DFT results

SiO2(101) surface (α-cristobalite) bearing 4.9 OH/nm² as single silanols, reaction O-SiMe3* + H2O → O-H* + SiMe3(OH) (inhibitor's displacement; following O-H* + SiMe3(NMe2) → O-SiMe3* + HNMe2; the grafted Si is bonded to one O of the surface), 1.63 nm² supercell / r2SCAN+rVV10 (remark: not checked against measurements) / surface reaction barrier from the adsorbed reactant, E_act 1.68 eV / ETS relative to separated reactants 1.00 eV / reverse activation barrier measured from the adsorbed final state 1.43 eV